* Mg2Pd8Zn (space group Cmmm), In substituting for Mg, 1 in 6: HSE06 substitution energy -0.12 eV
* Rb$_2$MgCdF$_6$ (space group P4/mmm), Cd-site Al ($\mathrm{Al_{Cd}}$), 1/4 substitution: r2SCAN+D3(BJ)-ATM substitution energy -2.15 eV
* ZrIr$_2$In (space group P4/mmm), Zr-site Y ($\mathrm{Y_{Zr}}$), 1/8 substitution: r2SCAN+SOC (remark: doubtful: it includes the strain energy of another functional's geometry) substitution energy -0.06 eV
* Nb$_2$Tl$_5$S$_4$Cl$_9$ (space group Immm), Tl-site Sn ($\mathrm{Sn_{Tl}}$) (6-fold site), 1/10 substitution: MS0 (remark: doubtful: it includes the strain energy of another functional's geometry) substitution energy 1.98 eV
* YbCdGe (space group P31m), Hg substituting for Cd, 1 in 9: PBEsol substitution energy -0.03 eV
* InGa2TeSe2 (space group P1), P substituting for Se (site 4 of 4), 1 in 12: r2SCAN+D3(BJ) substitution energy 1.40 eV
* Mg3Rh2PdIn3 (space group P-62m), Co substituting for Rh, 1 in 6: PET-OMat-S (machine-learned potential) substitution energy 1.43 eV
* Sc$_3$ZrPd$_{12}$ (space group P4/mmm), Sc-site Ta ($\mathrm{Ta_{Sc}}$) (site 2 of 2), 1/6 substitution: r2SCAN+rVV10 substitution energy 1.07 eV
* U2Co2In (space group P4/mbm), Y substituting for U, 1 in 12: LDA+SOC (remark: doubtful: it includes the strain energy of another functional's geometry) substitution energy -1.09 eV
* Sc$_2$S$_3$ (discandium trisulfide) (space group R-3), Sc-site Ti ($\mathrm{Ti_{Sc}}$) (site 1 of 3), 1/12 substitution: LDA substitution energy 1.61 eV
* BaSnO3 (space group Imma), In substituting for Sn, 1 in 6: PBEsol+D3(BJ) (remark: doubtful: it includes the strain energy of another functional's geometry) substitution energy 2.42 eV
* Pd$_2$Sn (space group Pnma), Sn-site In ($\mathrm{In_{Sn}}$), 1/8 substitution: PBEsol substitution energy 0.02 eV
* rhombohedral perovskite potassium metaniobate, Nb-site Ga ($\mathrm{Ga_{Nb}}$), 1/9 substitution: r²SCAN substitution energy 7.83 eV
* Sc$_3$AuIn$_2$ (space group P4/mmm), In-site Zn ($\mathrm{Zn_{In}}$), 1/8 substitution: PBEsol substitution energy 0.29 eV
* Ti2Ag (space group I4/mmm), Na substituting for Ti, 1 in 18: r2SCAN+SOC (remark: doubtful: it includes the strain energy of another functional's geometry) substitution energy 2.25 eV
* Al$_4$Zr$_2$C$_5$ (space group R-3m), C-site Cl ($\mathrm{Cl_{C}}$) (next to 3 Al and 3 Zr), 1/20 substitution: PET-MAD-S 1.6 (machine-learned potential) substitution energy -0.16 eV